Computed values

At the r2SCAN+rVV10 shifted to the HSE06 gap level, RbTiBr5 (Imm2) shows a n(0) of 1.83, an ion-clamped dielectric constant of 3.35, a refractive index n (λ = 589 nm) of 1.94, a long-wavelength refractive-index anisotropy of 0.102, a refractive-index anisotropy at 589 nm of 0.137 and an Abbe number (νd) of 8.6.